Computed values

Neutral Nb_Ta in trigonal NbTaHf in P3m1 (27-atom supercell, referenced to the pure elements) was studied in DFT-HSE06 (remark: doubtful: it includes the strain energy of another functional's geometry), where its formation energy E_f equals -0.1 eV. Neutral V_Ru (site 2 of 2) in tetragonal Pt₃Ru₄ in I4/mmm (35-atom supercell, Ru-rich conditions) was studied in DFT-HSE06 (remark: doubtful: it includes the strain energy of another functional's geometry), where its formation energy E_f equals 2.7 eV. Within DFT-r2SCAN, neutral Asᵢ in orthorhombic AuAsTe in Pnma (24-atom supercell, referenced to the pure elements) is found to have a formation energy E_f of 1.2 eV. Neutral V_Zr in tetragonal ZrSc₂MgO in P4/mmm (40-atom supercell, referenced to the pure elements) was studied in r²SCAN+SOC, where its formation energy E_f equals 1.3 eV. Within DFT-PBEsol, a neutral Ni-on-Cu antisite (next to 8 Al, 5 Cu and 1 Ni) in PtNi2Cu3Al6 in P4mm (48-atom cell, from the pure elements) is found to have a formation energy E_f of -1.1 eV. Within DFT-r2SCAN, neutral V_Mg (next to 1 Au, 5 La, 4 Mg and 2 Ni) in orthorhombic AuNiLa₂Mg₄ in Amm2 (32-atom supercell, referenced to the pure elements) is found to have a formation energy E_f of 1.7 eV. Neutral V_Au (8-fold site) in tetragonal ZnAu₃Y₄ in P4/mmm (32-atom supercell, referenced to the pure elements) was studied in r²SCAN+SOC (remark: doubtful: it includes the strain energy of another functional's geometry), where its formation energy E_f equals 2.0 eV. Within r²SCAN+D3(BJ)-ATM, a neutral As-on-Ga antisite (next to 1 As and 3 P) in Ga3Al5P4As4 in R3m (48-atom cell, from the pure elements) (remark: doubtful: it includes the strain energy of another functional's geometry) is found to have a formation energy E_f of 2.5 eV. Neutral Se_As in monoclinic Y₄AsPSe₂ in P2/m (32-atom supercell, referenced to the pure elements) was studied in rev-vdW-DF2 (remark: doubtful: it includes the strain energy of another functional's geometry), where its formation energy E_f equals -0.4 eV. Neutral V_Au (4-fold site) in tetragonal Zn₄Au₃PdBa₂ in P-4m2 (30-atom supercell, referenced to the pure elements) was studied in BEEF-vdW (remark: doubtful: it includes the strain energy of another functional's geometry), where its formation energy E_f equals 0.8 eV. Within DFT-PBEsol, neutral Pd_Br in tetragonal PdRb₂Br₄Cl₂ in I4/mmm (36-atom supercell, referenced to the pure elements) (remark: doubtful) is found to have a formation energy E_f of 0.5 eV. Neutral In_Sb (site 3 of 7) in rhombohedral Ga₆InSb₇ in R3m (42-atom supercell, referenced to the pure elements) was studied in r²SCAN+SOC (remark: doubtful), where its formation energy E_f equals 1.3 eV. Neutral Oᵢ in tetragonal Sn₂CuPt₉ in P4/mmm (24-atom supercell, referenced to the pure elements) was studied in DFT-r2SCAN, where its formation energy E_f equals 1.5 eV. Within DFT-HSE06, a neutral F vacancy in Cs2BiF6 in P-3m1 (27-atom cell, from the pure elements) (remark: doubtful: it includes the strain energy of another functional's geometry) is found to have a formation energy E_f of 0.3 eV. Within rSCAN, neutral V_Sr in tetragonal Al₃GaAu₄Sr₂ in P-4m2 (30-atom supercell, referenced to the pure elements) (remark: doubtful: it includes the strain energy of another functional's geometry) is found to have a formation energy E_f of 3.4 eV. Neutral V_O in cubic Mn₇LaO₁₂ (40-atom supercell, referenced to the pure elements) was studied in DFT-r2SCAN, where its formation energy E_f equals 4.3 eV. Within DFT-HSE06, a neutral Pt vacancy in Pt2CuAl in I4/mmm (32-atom cell, from the pure elements) (remark: doubtful: it includes the strain energy of another functional's geometry) is found to have a formation energy E_f of 2.2 eV. Neutral Cu_Ni in hexagonal Cu₇Ni₂ in P-62m (27-atom supercell, Ni-rich conditions) was studied in DFT-HSE06 (remark: doubtful: it includes the strain energy of another functional's geometry), where its formation energy E_f equals -0.4 eV. Within WC, neutral Mg_Cd (site 2 of 2) in orthorhombic Zn₂Cd₃Mg₃O₈ in Amm2 (32-atom supercell, referenced to the pure elements) (remark: doubtful: it includes the strain energy of another functional's geometry) is found to have a formation energy E_f of -3.3 eV. Within PET-OMat-S (machine-learned potential), neutral V_Mn in orthorhombic Au₃PdMn₂ in Cmmm (36-atom supercell, referenced to the pure elements) is found to have a formation energy E_f of 0.6 eV. Within r²SCAN+D4, neutral V_O (site 2 of 5) in monoclinic Cd₅B₃O₉Cl in Cm (36-atom supercell, referenced to the pure elements) (remark: doubtful: it includes the strain energy of another functional's geometry) is found to have a formation energy E_f of 5.1 eV. Neutral Mn_N in orthorhombic InMn₂CrN in Cmmm (30-atom supercell, referenced to the pure elements) was studied in DFT-PBEsol (remark: doubtful), where its formation energy E_f equals 5.6 eV. Within SCAN+rVV10, a neutral In vacancy in a sheet of InSbSSe2 (35-atom cell, from the pure elements) (remark: doubtful: it includes the strain energy of another functional's geometry) is found to have a formation energy E_f of 3.9 eV. A neutral Ag vacancy in AgHg2I5 in P1 (32-atom cell, from the pure elements) was studied in DFT-PBEsol, where its formation energy E_f equals 1.0 eV.